First-principles data

Crystal & Space group & System & Method & Result \\
\hline
Al4N3P & Cm & sheared by +0.75% between the [010] and [100] axes & HSE06 & calculated smallest direct gap 1.300 eV; energy relative to the unstrained cell 0.201 meV/atom; shear stress 0.685 GPa \\
Cd2Zn3S3Se2 & Imm2 & - & PBEsol & calculated smallest direct gap 1.061 eV \\
Ag2PdS2 & Cmc2_1 & constrained to the Na2PdS2 lattice & HSEsol & calculated smallest direct gap 1.464 eV \\
RbScGeBr3Cl3 & P1 & - & HSE06 & calculated smallest direct gap 4.097 eV \\
Na2Cu2SSe & Amm2 & - & HSE06 & calculated smallest direct gap 2.130 eV \\
LiO2Cl & C2/c & - & HSE06 & calculated smallest direct gap 4.192 eV \\
Zn2SSe & I-42d & - & GW (G0W0 from r2SCAN) & calculated smallest direct gap 3.074 eV \\
KNa2POS3 & Cm & - & HSE06 & calculated smallest direct gap 4.387 eV \\
Sr2ZnTe2F2 & P-4m2 & - & SCAN & calculated smallest direct gap 2.163 eV \\
potassium dichloroargentate(I) (KAgCl2) & R-3m & constrained to the KAuCl2 lattice & HSE06 & calculated smallest direct gap 5.415 eV \\
In4AlPAs4 & R3m & uniaxially strained by -3% along [11-20] & HSE06 & calculated smallest direct gap 0.819 eV; energy relative to the unstrained cell 7.108 meV/atom; uniaxial stress, positive in tension -2.859 GPa \\
Al2Se5 & I4/m & constrained to the In2Se5 lattice & MS-PBEl & calculated smallest direct gap 2.050 eV \\
CaCdZn2S4 & Amm2 & uniaxially strained by +1.5% along [100] & r2SCAN & calculated smallest direct gap 2.168 eV \\
SrGeSSe & P4/mmm & - & PBEsol & calculated smallest direct gap 0.567 eV \\
CsHF & C2/m & uniaxially strained by -1.5% along [100] & CAM-B3LYP & calculated smallest direct gap 10.35 eV \\
Sr4SeTe3 & Cmmm & - & TPSSh & calculated smallest direct gap 2.378 eV \\